Simulation summary

Ir3SiY2 in P6_3/mmc was studied in r2SCAN meta-GGA, where its L* value equals 75, its a* equals 1, its CIELAB b* (+ yellow, − blue) equals -6 and its chroma (C*ab) equals 6.

Within r2SCAN meta-GGA, FLaPRu in P4/nmm is found to have a L* value of 74, an a* of -5, a CIELAB b* (+ yellow, − blue) of 10 and a chroma (C*ab) of 12.

Within r2SCAN meta-GGA, B6C3Nb7 in Cmmm is found to have a L* value of 82, an a* of -4, a CIELAB b* (+ yellow, − blue) of 1 and a chroma (C*ab) of 4.

Within r2SCAN meta-GGA, Mg2Ni2Y5 in Cmce is found to have a L* value of 80, an a* of -1, a CIELAB b* (+ yellow, − blue) of 4 and a chroma (C*ab) of 5.

Within r2SCAN+rVV10, Bi3In7 in Cmmm is found to have a L* value of 92, an a* of 0.00, a CIELAB b* (+ yellow, − blue) of 3 and a chroma (C*ab) of 3.

Within r2SCAN meta-GGA, Ag2AuBa in R3m is found to have a L* value of 79, an a* of -1, a CIELAB b* (+ yellow, − blue) of 10 and a chroma (C*ab) of 10.

MgNi6Zn5 in Immm was studied in r2SCAN meta-GGA, where its L* value equals 80, its a* equals 0.00, its CIELAB b* (+ yellow, − blue) equals 13 and its chroma (C*ab) equals 13.

Sb8Te9 in R-3m was studied in r2SCAN+rVV10, where its L* value equals 88, its a* equals 1, its CIELAB b* (+ yellow, − blue) equals -3 and its chroma (C*ab) equals 3.

TbIr4B4 in P42/n was studied in r2SCAN meta-GGA, where its L* value equals 75, its a* equals -1, its CIELAB b* (+ yellow, − blue) equals 3 and its chroma (C*ab) equals 3.

Within r2SCAN meta-GGA, SrPtGe in I41md is found to have a L* value of 72, an a* of 3, a CIELAB b* (+ yellow, − blue) of -3 and a chroma (C*ab) of 4.

Within r2SCAN meta-GGA, CoLa8NiRh2 in Cmmm is found to have a L* value of 77, an a* of 4, a CIELAB b* (+ yellow, − blue) of 7 and a chroma (C*ab) of 8.

Within r2SCAN meta-GGA, BaCaPd in P21/m is found to have a L* value of 76, an a* of -1, a CIELAB b* (+ yellow, − blue) of 15 and a chroma (C*ab) of 15.

Within r2SCAN meta-GGA, AlGeTi in Cmcm is found to have a L* value of 78, an a* of -1, a CIELAB b* (+ yellow, − blue) of 2 and a chroma (C*ab) of 3.

La8RuPd2C in P2/m was studied in r2SCAN meta-GGA, where its L* value equals 76, its a* equals 0.00, its CIELAB b* (+ yellow, − blue) equals -1 and its chroma (C*ab) equals 1.

GeLa2Pt8 in Amm2 was studied in r2SCAN meta-GGA, where its L* value equals 81, its a* equals 2, its CIELAB b* (+ yellow, − blue) equals 4 and its chroma (C*ab) equals 5.

Within r2SCAN meta-GGA, Ca2PdZn3 in R-3m is found to have a L* value of 88, an a* of -2, a CIELAB b* (+ yellow, − blue) of 8 and a chroma (C*ab) of 9.

Sc6Se5Si in C2/m was studied in r2SCAN meta-GGA, where its L* value equals 58, its a* equals -7, its CIELAB b* (+ yellow, − blue) equals -4 and its chroma (C*ab) equals 8.

Within r2SCAN meta-GGA, Ca2Ge3Ir2Zn in Cm is found to have a L* value of 76, an a* of 4, a CIELAB b* (+ yellow, − blue) of 10 and a chroma (C*ab) of 11.

Sn8Bi in I4/mmm was studied in r2SCAN meta-GGA, where its L* value equals 94, its a* equals 2, its CIELAB b* (+ yellow, − blue) equals 0.00 and its chroma (C*ab) equals 2.

Cu2YZn2 in I4/mmm was studied in r2SCAN meta-GGA, where its L* value equals 89, its a* equals -4, its CIELAB b* (+ yellow, − blue) equals 24 and its chroma (C*ab) equals 24.

Ag4Ba2GaSn3 in P-4m2 was studied in r2SCAN meta-GGA, where its L* value equals 76, its a* equals 7, its CIELAB b* (+ yellow, − blue) equals 14 and its chroma (C*ab) equals 16.

ScZrPdIn in P4mm was studied in r2SCAN meta-GGA, where its L* value equals 77, its a* equals -1, its CIELAB b* (+ yellow, − blue) equals 7 and its chroma (C*ab) equals 7.

Within r2SCAN meta-GGA, In3Ir2La2 in C2/m is found to have a L* value of 75, an a* of -2, a CIELAB b* (+ yellow, − blue) of -1 and a chroma (C*ab) of 2.

Within r2SCAN+rVV10, Ru2Y3 in I4/mmm is found to have a L* value of 75, an a* of 2, a CIELAB b* (+ yellow, − blue) of 6 and a chroma (C*ab) of 6.

Within r2SCAN meta-GGA, NiPdSnY in F-43m is found to have a L* value of 79, an a* of -4, a CIELAB b* (+ yellow, − blue) of 22 and a chroma (C*ab) of 22.

Within r2SCAN meta-GGA, IrScSi in Pnma is found to have a L* value of 73, an a* of 0.00, a CIELAB b* (+ yellow, − blue) of 1 and a chroma (C*ab) of 1.

Within r2SCAN meta-GGA, Fe3PtTi4 in P4/mmm is found to have a L* value of 76, an a* of 1, a CIELAB b* (+ yellow, − blue) of 5 and a chroma (C*ab) of 5.

Within r2SCAN meta-GGA, Ni2Si2Sr in Fddd is found to have a L* value of 69, an a* of 9, a CIELAB b* (+ yellow, − blue) of -1 and a chroma (C*ab) of 9.

Within r2SCAN meta-GGA, Pt3Rh4Sn in C2/m is found to have a L* value of 87, an a* of 0.00, a CIELAB b* (+ yellow, − blue) of 5 and a chroma (C*ab) of 5.

Within r2SCAN meta-GGA, AuLaZn11 in C2/m is found to have a L* value of 87, an a* of -2, a CIELAB b* (+ yellow, − blue) of 0.00 and a chroma (C*ab) of 2.

IrPt3Zn4 in P4/mmm was studied in r2SCAN meta-GGA, where its L* value equals 81, its a* equals 3, its CIELAB b* (+ yellow, − blue) equals 6 and its chroma (C*ab) equals 7.

Within r2SCAN meta-GGA, Ca2MgRh4Ga3 in P-4m2 is found to have a L* value of 81, an a* of 1, a CIELAB b* (+ yellow, − blue) of 4 and a chroma (C*ab) of 4.